Calculated properties

Q: What does HSE06 give for NbOsP (F4̄3m) (remark: without LO-TO splitting)?
A: The top zone-centre optical mode is 276 cm^-1.

Q: What does PBEsol give for MgTi2Rh3 (P4/mmm)?
A: The electronic density of states near the Fermi level (within about 0.2 eV) is 0.696 states/eV per atom, the Hill shear modulus is 68.10 GPa, the E_VRH is 179.5 GPa, the second-order elastic constant C11 is 242.3 GPa, the second-order elastic constant C12 is 153.1 GPa and the second-order elastic constant C13 is 113.4 GPa.

Task: estimate the r2SCAN+rVV10 result for BaRuTe (P6̄m2).
Answer: electronic density of states near the Fermi level (within about 0.2 eV) 1.121 states/eV per atom

Task: estimate the MACE-MPA-0 (machine-learned potential) result for monoclinic Cu2SiS3 (Cc) (+5.4% shear strain between [010] and [100]) (remark: without LO-TO splitting).
Answer: top zone-centre optical mode 518 cm^-1

Q: What does PBEsol give for HfPdZn4 (P4/mmm)?
A: The ρλ product along [001] is 20.03 10⁻¹⁶ Ω m².

Q: What does PBEsol give for BaNiO₄Sr₂ (C2/c) (at 2.5 GPa)?
A: The calculated bandgap energy is 0.54 eV.

Task: estimate the r2SCAN result for Au₂LuO₆Sc (P2/m) (+4.5% biaxial strain in the (100) plane) (remark: without LO-TO splitting).
Answer: top zone-centre optical mode 743 cm^-1

Task: estimate the PET-MAD-S 1.6 (machine-learned potential) result for Cs3NaAu2AsP (Pm).
Answer: lowest zone-centre optic mode frequency (negative when imaginary) 10.77 cm^-1